| formula | case | theory | calculated electronic gap between occupied and empty levels [eV] |
|---|---|---|---|
| chalcopyrite copper gallium telluride | tin substitutional on gallium (SnGa), 12.5% Sn-doped, under +2% (001) epitaxial strain | DFT-LDA | 0.000 |